DFT results

Task: estimate the optB88-vdW//rev-vdW-DF2 result for the decomposition of surface-bound SiH₂I₂ to surface-bound SiH₂I and I on Si-terminated TaSi₂(101̄2) bearing an I precoverage of 6.5 per nm² (supercell area of 1.53 nm²) (remark: the same calculation in rev-vdW-DF2 missed its lab check on clean surfaces' barriers; the surface itself rearranges; an adsorbed state may be short-lived; it may split as it lands; the barrier may be far too high, as the path may not begin at the reactant's lowest pose; the layer rearranges into a higher form than its reference, and a lower one may exist; the search may have missed a lower arrangement of the layer).
Answer: barrier height from the adsorbed reactant to the transition state 2.41 eV

Task: estimate the HSE06 (relaxed in HSE06) result for interstitial Cl in amorphous In-Ga-Zn oxide (In:Ga:Zn = 1:2:1) (at a site where it rests at charge -1 as a chloride ion, with Cl bonded to Zn at 2.27 Å, Zn at 2.57 Å, Fermi level at the conduction band minimum, against ½Cl2) (remark: a learned potential made the glass; not checked against measurements; one site in one model).
Answer: formation energy of the defect in the -1 charge state -0.65 eV

Q: What does HSE06 + transition-state theory with a kT/h prefactor give for V_O near the a-SiO₂/β-Ga₂O₃(2̄01) interface (0.4 Å into the amorphous SiO2 from interface 1, total charge +2, reaction: H in the O vacancy + H on a nearby anion → the vacancy + H2) (remark: one path at one site in one model; an end point may not be fully relaxed; more than one step, with one saddle converged; the reactants have a lower arrangement; not checked against measurements)?
A: The decadic logarithm of the forward rate constant in 1/s, corrected for zero-point energy, at 125 °C is 7.5 and the decadic logarithm of the forward rate constant in 1/s, corrected for zero-point energy, at 400 °C is 10.0.

Task: estimate the HSE result for Cr on Al's site in Ga3AlP4 (space group P-43m) (an ordered alloy, with the pure elements as reservoirs) (remark: a hybrid suits this metal reservoir poorly; not checked against measurements).
Answer: formation energy for E_F in the middle of the band gap 1.88 eV, lowest-formation-energy charge state at midgap -1 e, energy of formation for net charge +1 with the electron chemical potential at the VBM 1.56 eV, energy of formation for net charge 0 with the electron chemical potential at the VBM 1.89 eV, energy of formation for net charge -1 with the electron chemical potential at the VBM 3.02 eV and energy of formation for net charge -2 with the electron chemical potential at the VBM 5.11 eV

Task: estimate the PBEsol on HSE06 geometries result for Al_Sn-In_Sn in tetragonal rutile SnO₂ (charge -1, spin 1/2, about Cs symmetry, nucleus: Sn with 6 O at 2.01 to 2.18 Å, 2.18 Å from the atom with the most spin).
Answer: Voronoi spin population of the atom -0.006 electrons

Task: estimate the HISS result for V_O in θ-Al₂O₃ (on O bonded to 3 Al at 1.83 Å on average, magnetization 0 μB per cell at charge +2 and 1 μB per cell at charge +1) (remark: one charge is never the lowest (negative U)).
Answer: offset ΔQ of the potential energy curve minima for charge states +2 and +1 6.36 amu^½ Å and ΔR_max between charge states +2 and +1 1.12 Å

Q: What does r²SCAN give for Sn on Si's site next to Te on Si's site in diamond cubic Si (space group Fd-3m) (net spin 0 μB at charge +2 and 1 μB at charge +1) (remark: depends on the cell's size; such values missed their lab check)?
A: The ΔE_rel at q = +2, initial geometry q = +1 is 0.03 eV, the Huang–Rhys factor in charge state +2, starting from the geometry of charge state +1 is 1.4, the effective phonon energy ħΩ in charge state +2, along the +2/+1 configuration coordinate is 21 meV, the ΔE_rel at q = +1, initial geometry q = +2 is 0.03 eV, the Huang–Rhys factor in charge state +1, starting from the geometry of charge state +2 is 1.3 and the effective phonon energy ħΩ in charge state +1, along the +2/+1 configuration coordinate is 19 meV.

Q: What does RPBE give for a single titanium atom on the (100) face of aluminum (remark: the same calculation in r2SCAN+rVV10 missed its lab check on barriers; functionals disagree on its spin)?
A: The surface migration energy by the hopping mechanism, easiest direction is 0.788 eV and the adatom–substrate atom exchange barrier is 0.176 eV.